Computed values

Task: estimate the GGA-PBE result for a neutral vacancy on the oxygen sublattice (V_O) (next to 1 Ge, 1 Si and 1 Sn) in Sn2SiGeO8 (space group Immm) (24-atom cell, chemical potentials of the pure elements) (remark: doubtful).
Answer: defect formation energy 3.52 eV

Task: estimate the GGA-PBE result for a neutral vacancy on the beryllium sublattice (V_Be) (site 3 of 3) in MgBe3O4 (space group Cm) (32-atom cell, chemical potentials of the pure elements).
Answer: defect formation energy 7.56 eV

Q: What does r²SCAN give for a neutral vacancy on the oxygen sublattice (V_O) (next to 3 Mg and 1 Zn) in MgCdZnO3 (space group P3m1) (36-atom cell, chemical potentials of the pure elements)?
A: The defect formation energy is 5.59 eV.

Q: What does LDA give for neutral antisite arsenic on the boron sublattice (As_B) in cristobalite-type BAsO4 (space group I-4) (30-atom cell, chemical potentials of the pure elements) (remark: doubtful: it includes the strain energy of another functional's geometry)?
A: The defect formation energy is 5.50 eV.

Task: estimate the r²SCAN+rVV10 result for neutral antisite copper on the indium sublattice (Cu_In) in Cu2InGaO4 (space group P-6m2) (48-atom cell, chemical potentials of the pure elements) (remark: doubtful: it includes the strain energy of another functional's geometry).
Answer: defect formation energy 2.91 eV

Q: What does LDA give for a neutral Al-on-Li antisite in alpha-LiAlO2 (space group R-3m) (64-atom cell, from the pure elements) (remark: doubtful: it includes the strain energy of another functional's geometry)?
A: The defect formation energy is 5.92 eV.

Q: What does r²SCAN+D3(BJ) give for a neutral vacancy on the cadmium sublattice (V_Cd) (site 2 of 2) in CdZn3O4 (space group P3m1) (48-atom cell, chemical potentials of the pure elements)?
A: The defect formation energy is 5.09 eV.

Q: What does GGA-PBE give for a neutral vacancy on the silver sublattice (V_Ag) (site 2 of 3) in Ag3Cu5O4 (space group P2/m) (24-atom cell, chemical potentials of the pure elements)?
A: The defect formation energy is 0.48 eV.

Q: What does SevenNet-0 (machine-learned potential) give for a neutral vacancy on the oxygen sublattice (V_O) (site 5 of 6) in MgZn2O3 (space group P3m1) (36-atom cell, chemical potentials of the pure elements)?
A: The defect formation energy is 4.97 eV.

Task: estimate the PET-OMat-S (machine-learned potential) result for a neutral vacancy on the aluminum sublattice (V_Al) (site 3 of 5) in Al5P2As3 (space group R3m) (70-atom cell, chemical potentials of the pure elements).
Answer: defect formation energy 4.54 eV

Task: estimate the GGA-PBEsol result for neutral antisite aluminum on the copper sublattice (Al_Cu) in chalcopyrite CuAlS2 (32-atom cell, chemical potentials of the pure elements).
Answer: defect formation energy 2.59 eV

Task: estimate the GGA-PBE result for neutral antisite germanium on the silicon sublattice (Ge_Si) (site 1 of 3) in Ge5Si3 (space group P3m1) (32-atom cell, Ge-rich growth conditions).
Answer: defect formation energy 0.08 eV

Task: estimate the GGA-PBEsol result for neutral antisite cadmium on the tin sublattice (Cd_Sn) (site 2 of 2) in MgCdSn2O6 (space group R3) (40-atom cell, chemical potentials of the pure elements).
Answer: defect formation energy 5.25 eV

Task: estimate the r²SCAN result for neutral antisite selenium on the tungsten sublattice (Se_W) (next to 6 Se) in WMoSe2Te2 (space group P3m1) (48-atom cell, chemical potentials of the pure elements) (remark: doubtful: it includes the strain energy of another functional's geometry).
Answer: defect formation energy 4.33 eV

Task: estimate the GGA-PBE result for a neutral vacancy on the barium sublattice (V_Ba) in orthorhombic BaCl2 (space group Pnma) (24-atom cell, Ba-rich growth conditions).
Answer: defect formation energy 9.64 eV

Q: What does MEAM (force field) give for a neutral lattice vacancy (V_Ir) in fcc Ir (space group Fm-3m) (36-atom cell, chemical potentials of the pure elements)?
A: The defect formation energy is 3.49 eV.
As measured, Ir (Fm-3m) has a vacancy formation energy of 1.97 eV.

Q: What does PET-MAD-S 1.6+D3(BJ) (machine-learned potential) give for neutral antisite tellurium on the antimony sublattice (Te_Sb) (site 3 of 6) in Sb2STe2 (space group P1) (30-atom cell, chemical potentials of the pure elements)?
A: The defect formation energy is 0.89 eV.

Task: estimate the GGA-PBE result for a neutral vacancy on the oxygen sublattice (V_O) (next to 2 Sc and 1 Sn) in Sc4SnO8 (space group C2/m) (26-atom cell, chemical potentials of the pure elements).
Answer: defect formation energy 3.95 eV

Q: What does LDA give for a neutral vacancy on the tin sublattice (V_Sn) in Si3Ge2Sn (space group P3m1) (+1% biaxial strain in the (0001) plane of the ordered structure, 24-atom supercell, referenced to the pure elements) (remark: doubtful: it includes the strain energy of another functional's geometry)?
A: The defect formation energy is 2.03 eV.

Q: What does LDA give for a neutral Cu interstitial in WSeTe (space group P63mc) (24-atom cell, from the pure elements) (remark: doubtful: it includes the strain energy of another functional's geometry)?
A: The defect formation energy is 1.52 eV.

Task: estimate the PBE+D3(BJ) result for a neutral vacancy on the indium sublattice (V_In) in InGaN2 (space group P-4m2) (32-atom cell, chemical potentials of the pure elements) (remark: doubtful: it includes the strain energy of another functional's geometry).
Answer: defect formation energy 5.61 eV

Task: estimate the PET-OMat-S+D3(BJ) (machine-learned potential) result for a neutral Zn vacancy (next to 1 S and 3 Se) in Zn3SSe2 (space group P3m1) (24-atom cell, from the pure elements).
Answer: defect formation energy 3.25 eV

Q: What does r²SCAN give for a neutral vacancy on the arsenic sublattice (V_As) (site 3 of 5) in Al4BAs5 (space group Cm) (30-atom cell, chemical potentials of the pure elements)?
A: The defect formation energy is 4.05 eV.

Task: estimate the GGA-PBEsol result for a neutral vacancy on the nickel sublattice (V_Ni) in fluorite-type NiSi2 (24-atom cell, Si-rich growth conditions).
Answer: defect formation energy 1.08 eV

Q: What does GGA-PBEsol give for a neutral C vacancy in Nb2GaC MAX phase (space group P63/mmc) (32-atom cell, from the pure elements) (remark: doubtful)?
A: The defect formation energy is 2.73 eV.

Q: What does PET-OMAD-S (machine-learned potential) give for a neutral Si vacancy (4-fold site) in ZrCuSi2 (space group P4/nmm) (32-atom cell, from the pure elements)?
A: The defect formation energy is 2.17 eV.

Q: What does PBE+D3(BJ) give for a neutral F vacancy in cubic K2SiF6 (space group Fm-3m) (36-atom cell, from the pure elements) (remark: doubtful: it includes the strain energy of another functional's geometry)?
A: The defect formation energy is 6.22 eV.

Task: estimate the PBE+D3(BJ) result for a neutral Cu interstitial in rhombohedral Sb2Se3 (space group R-3m) (35-atom cell, Sb-rich) (remark: doubtful).
Answer: defect formation energy 1.04 eV

Q: What does r²SCAN give for a neutral vacancy on the oxygen sublattice (V_O) (site 3 of 4) in HAl5O8 (space group P63mc) (28-atom cell, chemical potentials of the pure elements)?
A: The defect formation energy is 7.41 eV.

Q: What does PET-MAD-S 1.6 (machine-learned potential) give for a neutral Nb vacancy in NbCu2 (space group Fd-3m) (24-atom cell, Cu-rich)?
A: The defect formation energy is 2.46 eV.

Q: What does LDA give for the neutral nitrogen interstitial (N_i) in RhAl2 (space group P4/mmm) (24-atom cell, Al-rich growth conditions) (remark: doubtful: it includes the strain energy of another functional's geometry)?
A: The defect formation energy is -1.97 eV.

Task: estimate the PBE+D3 result for neutral antisite arsenic on the phosphorus sublattice (As_P) (next to 3 Al and 1 Ga) in GaAl3P2As2 (space group Pm) (32-atom cell, chemical potentials of the pure elements) (remark: doubtful: it includes the strain energy of another functional's geometry).
Answer: defect formation energy 0.26 eV